First-principles data

r2SCAN+SOC predicts that RuIrCu3Al5 in Cm (remark: doubtful: it includes the strain energy of another functional's geometry) has an enthalpy of mixing ΔH_mix from the C2/m end members Ir2Cu3Al5 and Ru2Cu3Al5 of 2.829 meV atom⁻¹.